{"compound": "monoclinic zirconium oxide", "system": "pair made of a N dopant on an O site and a Ta dopant on a Zr site, charge +1, spin 1/2, on the O site with 3 Zr at a mean 2.09 Å, about C1 symmetry, nucleus: Zr with 6 O at 2.06 to 2.25 Å and 1 N at 2.18 Å, 2.18 Å from the atom with the most spin", "method": "PBEsol on HSE06 geometries", "remark": "hardly checked against measurements for such a metal; this charge is never the stable one; the isotropic part is numerically unsure by about 3 MHz; the isotropic part lacks core polarization", "isotropic hyperfine parameter a for zirconium-91 [MHz]": 9.93}
{"compound": "ordered Hf₀.₅Zr₀.₅O₂", "space_group": "Pc, monoclinic", "system": "pair made of a Mg dopant on a Hf site and a W dopant on a Hf site, polar orthorhombic phase, Hf and Zr in alternate (001) planes, charge -2, spin 1, about C1 symmetry, nucleus: Zr with 7 O at 2.07 to 2.31 Å, 3.4 Å from the atom with the most spin", "method": "DD-PBE0 on HSE06 geometries", "remark": "hardly checked against measurements for such a metal; the isotropic part is numerically unsure by about 3 MHz; the isotropic part lacks core polarization", "isotropic hyperfine parameter a for zirconium-91 [MHz]": -5.83}